amorphous SiO2 with 4.1 OH per nm², bis(dimethylamino)dimethylsilane adsorbed, 1.45 nm² cell by transition-state theory on optB88-vdW//r2SCAN+rVV10 (remark: not checked against measurements; one patch of a glass that a learned potential made; the slab has a lower form) -> Arrhenius activation energy of molecular desorption (250 °C) 1.36 eV, log10 of the rate constant of molecular desorption in s⁻¹ (150 °C) 3.9, log10 of the rate constant of molecular desorption in s⁻¹ (250 °C) 7.0, log10 of the rate constant of molecular desorption in s⁻¹ (350 °C) 9.1, log10 of the rate constant of molecular desorption in s⁻¹ (450 °C) 10.6
amorphous form of InGaZnO4, O atom (bonded to 2 Ga and 1 Zn at 1.83 to 1.94 Å), defect-free, quenched sample 4 by LAK on r2SCAN geometries (remark: such values missed their lab check; a learned potential made the glass) -> quadrupole coupling C_Q of ¹⁷O 5.67 MHz
diamond cubic Si in #227, complex formed by germanium at a substitutional site and an iron interstitial (Ge_Si–Fe_i), charge +1, spin 3/2, about Cs symmetry, nucleus: Si with 4 Si at 2.35 to 2.39 Å and 1 Fe at 2.78 Å, 2.78 Å from the atom with the most spin, mean of 2 alike by r2SCAN on HSE06 geometries -> net spin on the atom (in its Voronoi cell) -0.019 electrons
W(110) (clean surface), reaction HfCp2Me2 → Hf(C5H5)2Me* + Me* (HfCp2Me2 = bis(cyclopentadienyl)dimethylhafnium) at a full inhibitor layer of ethanol (bound by EtOH → C2H5O* + ½ H2; 6.7 per nm²), less one molecule per cell,, 1.48 nm² cell by rev-vdW-DF2//r2SCAN+rVV10 (remark: not checked against measurements; a product has no bond to the surface, and might desorb; the reference layer relaxed to a lower form) -> reaction energy (from the separated reactants to the adsorbed products) 0.70 eV
dissociation step *Ru(CO)2 → *Ru(CO) + *CO on the (10-11) facet of Ru by r2SCAN+rVV10//rev-vdW-DF2 (remark: the same calculation in rev-vdW-DF2 missed its lab check) -> activation barrier from the adsorbed reactant 0.43 eV
(010) 180° DW in polar Pca21-phase HfO2, with the tetragonal pattern reversed and the polar layers in register, which is locally Pbca, at -3% biaxial strain across the polar axis by DFT-PBEsol (remark: not checked against measurements; a lower form on the path isn't counted) -> wall energy -88.8 mJ/m², barrier for the whole wall to move one step (with oxygen crossing the cation plane) 192.3 mJ/m²
HCOOH* dissociation to CHOH* + O* at the (110) surface of molybdenum by harmonic transition-state theory on rev-vdW-DF2 (remark: this method missed its lab check on barriers) -> log10 of the forward rate constant in s⁻¹ (200 °C) 9.3, log10 of the forward rate constant in s⁻¹ (300 °C) 10.0, log10 of the forward rate constant in s⁻¹ (400 °C) 10.4, log10 of the backward rate constant in s⁻¹ (300 °C, per site at unit coverages) -0.9, log10 of the reaction probability per collision from the gas (300 °C) 0.0